tetragonal Ba2CrSbSO5 in I4mm was studied in r²SCAN, where its formation energy equals -2.12 eV atom⁻¹.
orthorhombic YSc2GaN4 in Pmm2 was studied in PET-OMAD-S (machine-learned potential), where its formation energy equals -1.35 eV atom⁻¹.
Within WC, orthorhombic Cs2PdSe2 in Immm is found to have a formation energy of -0.91 eV atom⁻¹.
Within revTPSS, rhombohedral NaTlTe2 in R-3m (remark: doubtful: it includes the strain energy of another functional's geometry) is found to have a formation energy of -0.35 eV atom⁻¹.